Calculated properties

We ran r²SCAN on CrN3Sr2 in P-1, #2 and found that its effective mass of electrons at an angle of 35° to the normal of the ab plane is 0.81 m_0, its effective mass of electrons at an angle of 17° to the crystallographic a axis is 2.1 m_0 and its electron effective mass m* along a direction tilted 31° from the reciprocal axis b* is 5.1 m_0.
We ran r²SCAN on AgGaSe4Zn2 in Pm, #6 and found that its CIELAB lightness L* is 56, its a* (CIELAB colour) is -1, its CIELAB yellow-blue coordinate b* is -4 and its CIELAB chroma is 4.